First-principles data

We ran HISS on an N vacancy with added OH near the interface of Si3N4 on Si(001) (0.1 Å into the Si from interface 1) (remark: one site in one model; one charge is only metastable; the passivant doesn't stay bonded at the defect; the same calculation in HSE06 missed its lab check) and found that its energy of the +1/0 charge transition level above the valence-band maximum of silicon is -0.42 eV, its energy of the 0/-1 charge transition level above the valence-band maximum of silicon is 2.85 eV, its energy of the 0/-2 charge transition level above the valence-band maximum of silicon is 2.36 eV and its energy of the -1/-2 charge transition level above the valence-band maximum of silicon is 1.86 eV.
We ran HISS on an O vacancy near the interface of HfO2/SiO2 on Si(001) (model 2) (2.4 Å into the amorphous SiO2 from interface 3, the second interface of SiO2 with HfO2, at a site bonded to 2 Si) (remark: one site in one model; one charge is only metastable; the same calculation in HSE06 missed its lab check) and found that its energy of the +2/0 charge transition level above the valence-band maximum of silicon is -0.35 eV.
When a regular Si-Si bond with added N near the interface of SiO2 on Si(001) (model 2) (1.9 Å into the Si from interface 1) is calculated with r2SCAN (remark: one site in one model; the defect moves or rebonds away from this site; the same calculation in HSE06 missed its lab check), the energy of the +1/0 charge transition level above the valence-band maximum of silicon is 0.58 eV.
We ran TASK on boron substituting for silicon with added hydrogen close to the interface between HfO₂ and Si(001) (0.0 Å deep in a-HfO₂ from interface 1 (top (001) surface of Si)) (remark: one site in one model; the passivant doesn't stay bonded at the defect; includes a wider rearrangement of the stack; the same calculation in HSE06 missed its lab check) and found that its energy of the +2/0 charge transition level above the valence-band maximum of silicon is 0.19 eV.
When an O vacancy near the interface of Hf₀.₅Zr₀.₅O₂ on SiO₂ on Si(001) (1.1 Å into the amorphous Hf0.5Zr0.5O2 from interface 2, the first interface of SiO2 with Hf0.5Zr0.5O2, at a site bonded to 1 Hf + 2 Zr) is calculated with HSE06 (remark: one site in one model; a metastable level; not converged with the cell's size; a lower structure may be missing; this method missed its lab check), the energy of the +2/+1 charge transition level above the valence-band maximum of silicon is 0.94 eV, the CTL (+2/+1) depth below the Si CBM is 0.18 eV, the +2/+1 trap level above the valence band edge of amorphous SiO₂ is 4.42 eV, the (+2/+1) charge transition level below the CBM of amorphous SiO₂ is 3.06 eV, the +2/+1 trap level above the valence band edge of amorphous Hf₀.₅Zr₀.₅O₂ is 4.06 eV and the (+2/+1) charge transition level below the CBM of amorphous Hf₀.₅Zr₀.₅O₂ is 1.25 eV.
We ran HSE06 on an O vacancy with added H and Cl near the interface of Si4O5N2 on Si(001) (d_int = 0.3 Å (in a-Si₄O₅N₂, from interface #1)) (remark: one site in one model; one charge is only metastable; its depth differs with its charge; this method missed its lab check) and found that its energy of the +2/0 charge transition level above the valence-band maximum of silicon is -0.80 eV and its energy of the +1/0 charge transition level above the valence-band maximum of silicon is -1.25 eV.